Simulation summary

ωB97M-V//ωB97X-D3(BJ) run on I atom loss from gas-phase MoO2I⁻ to give MoO2⁻ (remark: not checked against measurements) finished: energy change on dissociation at 0 K = 3.78 eV
DFT (LDA) run on cubic zinc-blende ZnO with 50% of the cations substituted by Mg, relaxed lattice parameters and positions (zero stress), one Zn24Mg24O48 SQS, no configurational averaging (remark: not checked against measurements) finished: ΔE relative to wurtzite = 32.3 meV per formula unit